Simulation summary

Compound & Space group & System & Theory & Remark & Result \\
\hline
amorphous Ga2O3 & - & O atom (bonded to 3 Ga; 2.84 Å from the defect) at an O vacancy (charge +2; the missing O was bonded to 4 Ga; nearest metals Ga at 2.0 Å, Ga at 2.1 Å, Ga at 2.5 Å, Ga at 2.7 Å and Ga at 3.1 Å) & r²SCAN & not checked against measurements; a learned potential made the glass; without the cell's charged background, about 0.2 eV higher per unit of positive charge; with the core hole its sign may differ & initial-state O 1s binding-energy shift (relative to its element's mean in the defect-free film) -0.03 eV; initial-state O 1s binding-energy shift (relative to the same atom without the defect) 0.21 eV \\
polar orthorhombic (Pca21) ZrO$_{2}$ with La on 3.12% of the cation sites and V on 3.12% of the cation sites & - & σ = 0, Zr$_{30}$LaVO$_{64}$ SQS (one configuration), monodomain, direction 1 = longest axis, direction 3 = +P defined from the fluorite structure & PBEsol & not checked against measurements & elastic constant C44 74 GPa; elastic constant C55 68 GPa; elastic constant C66 102 GPa \\
the aqueous conversion of [Y(C2H4NO2)(OH)(H2O)5]⁺ (dodecahedral, singlet, ligand bound by 1 amine N and 1 carboxyl O) to [Y(C2H4NO2)(OH)(H2O)4]⁺ (pentagonal bipyramidal, singlet, ligand bound by 1 amine N and 1 carboxyl O) & - & balanced by liquid water; ligand, in any protonation state: glycinate & r2SCAN-D4/SMD//B3LYP-D4 with no outer waters & not checked against measurements & standard Gibbs energy change at 25 °C -1.5 kJ/mol \\
O vacancy close to the Ge(001)/Al$_{2}$O$_{3}$ interface & - & 6.0 Å into the amorphous Al2O3 from interface 2, the lower (001) face of Ge against Al2O3, at a site bonded to 3 Al, Fermi level at the VBM of Ge, against O2 molecules & HISS & one site in one model; not converged with the cell's size; not checked against measurements & formation energy (charge +1) 5.20 eV \\
SiH$_{3}$CH$_{3}$(ad) → SiH$_{2}$CH$_{3}$(ad) + H(ad) on Co/Si-terminated CoSi(100) precovered with PF$_{3}$ at 4.3 × 10¹⁴ cm⁻² & - & surface cell area 1.17 nm² & rev-vdW-DF2 & this method missed its lab check on clean surfaces' barriers & activation barrier from the adsorbed reactant 0.20 eV; reverse activation barrier from the separately adsorbed products 0.09 eV; energy of the transition state relative to the gas-phase reactant -0.92 eV; energy of the transition state less that on the clean surface, both relative to the gas 0.10 eV \\
α-quartz SiO2 & P3221 & S on O's site next to interstitial Cu, charge 0, spin 1/2, about C1 symmetry, nucleus: O with 2 Si at 1.62 to 1.63 Å, 4.48 Å from the atom with the most spin & DD-PBE0 on HSE06 geometries & this charge is never the stable one & isotropic ¹⁷O hyperfine coupling a -5.54 MHz; axial ¹⁷O hyperfine coupling b (A∥ = a + 2b) -2.08 MHz; quadrupole coupling eQVzz/h of ¹⁷O -5.08 MHz; net spin on the atom (in its Voronoi cell) 0.014 electrons \\
the aqueous cleavage of the Sn-O bond of Sn(CH3)(OH)2-OSn(OH)2CH3 (a cluster model of a tin-oxo resist) by HBr & - & 3 further explicit waters, etchant at 1 mol/L, its parts already together, a path on which the metal first binds the new group & ωB97M-V/SMD//B3LYP-D4 & this method missed its lab check; includes the metal's uptake of water; the metal may hold too few waters; forms with a further bridge, which can be much lower, were left out & Gibbs energy of the reactant complex relative to the separated reactants (25 °C) -45.9 kJ/mol; Gibbs energy of the first transition state relative to the separated reactants (Sn-Br forms, 25 °C) -37.5 kJ/mol; Gibbs energy of the second transition state relative to the separated reactants (Sn-O breaks, 25 °C) -42.2 kJ/mol; Gibbs energy of the product complex relative to the separated reactants (25 °C) -50.5 kJ/mol \\
reaction Cu(hfac)2(g) + 7 N2O(g) → Cu(s) + 5/2 CF4(g) + 7/2 CO2(g) + 4 CO(g) + 7 N2(g) + 2 HF(g) & - & hfac: hexafluoroacetylacetonate & r2SCAN+rVV10//rev-vdW-DF2 & this method missed its lab check, putting depositions too far uphill & electronic reaction energy -15.46 eV; reaction free energy with each gas at 1 bar (200 °C) -24.31 eV; reaction free energy with each gas at 1 bar (300 °C) -25.99 eV; reaction free energy with each gas at 1 bar (400 °C) -27.66 eV \\
CdI2-type HfS$_{2}$ & - & $\mathrm{Li_{Hf}}$ & r2SCAN+rVV10 with HSE06 band edges & a further charge may be stable & lowest stable charge -3 e \\
GaN & - & $\mathrm{Al_{Ga}}$–$\mathrm{Li_{Ga}}$ pair, charge -1, spin 1/2, about C1 symmetry, nucleus: Ga with 4 N at 1.93 to 1.96 Å, 1.94 Å from the atom with the most spin, the lower in isotropic coupling's size of 2 such & r2SCAN on HSE06 geometries & - & quadrupole coupling eQVzz/h of ⁶⁹Ga 14.6 MHz; net spin on the atom (in its Voronoi cell) -0.007 electrons \\
Mo$_{3}$Si(110) surface reaction CH$_{2}$N* → HCN* + H* (Si-terminated slab, 17.7 at./nm² of preadsorbed Si) & - & surface cell area 1.35 nm² & r2SCAN+rVV10//rev-vdW-DF2 & the same calculation in rev-vdW-DF2 missed its lab check on clean surfaces' barriers; the surface itself rearranges; the layer rearranges into a higher form than its reference, and a lower one may exist; the search may have missed a lower arrangement of the layer & activation barrier from the adsorbed reactant 1.44 eV \\
tetragonal SrTiO3 & I4/mcm & Au on Ti's site, net spin 1 μB at charge 0 and 0 μB at charge -1 & HISS & one charge is never the lowest (negative U); depends on the cell's size; may include a distortion of the host itself & mass-weighted displacement ΔQ between the charge states (0/-1) 4.24 amu^½ Å; largest displacement of an atom between the charge states (0/-1) 0.40 Å \\
amorphous InZnO_x (In/Zn = 2/1) & - & In atom (bonded to 6 O; 3.75 Å from the defect) at an O vacancy holding one H (charge -1; as H on metal; the missing O was bonded to 3 In; nearest metals In at 1.7 Å, In at 2.3 Å, In at 2.5 Å, In at 3.0 Å and In at 3.0 Å) & r²SCAN & not checked against measurements; a learned potential made the glass; the structure isn't a minimum in HSE06; it may ionize in a larger cell; metals trap two of the electrons, and in HSE06 such forms are almost never as stable as charge +1; without the cell's charged background, about 0.2 eV higher per unit of positive charge; with the core hole its sign may differ & initial-state In 1s binding-energy shift (relative to its element's mean in the defect-free film) -0.41 eV; initial-state In 1s binding-energy shift (relative to the same atom without the defect) -0.19 eV \\
NbAl3 & I4/mmm & W on Al's site, the lowest of the inequivalent sites, rich limits set by the pure elements or spontaneous vacancies, ignoring other compounds & r²SCAN & not checked against measurements & solution energy (Nb-rich, W from bulk W) 1.71 eV; solution energy (Al-rich, W from bulk W) 2.36 eV \\
the transition state of the gas-phase addition Mo((CH3)3CN)2Cl2 + HCl → Mo((CH3)3CNH)((CH3)3CN)Cl3 & - & singlet path & ωB97X-D3(BJ) & - & magnitude of the imaginary frequency 1142 cm-1; total Hirshfeld charge on the first reactant's atoms 0.17 e \\
the aqueous cleavage of the Si-O bond of Si(OSiH3)(OH)2-OSiH3 (a cluster model of SiO2) by H3PO4 & - & 4 further explicit waters, etchant at 1 mol/L, associative path & ωB97M-V/SMD//B3LYP-D4 & this method missed its lab check; the change with temperature is unreliable & Gibbs energy barrier at 80 °C (largest rise from the reactants or any minimum reached first) 80.7 kJ/mol; log10 of the Eyring rate per bond in s⁻¹ (80 °C, 1 mol/L of etchant) 0.9; Gibbs energy barrier at 160 °C (largest rise from the reactants or any minimum reached first) 99.5 kJ/mol; log10 of the Eyring rate per bond in s⁻¹ (160 °C, 1 mol/L of etchant) 1.0 \\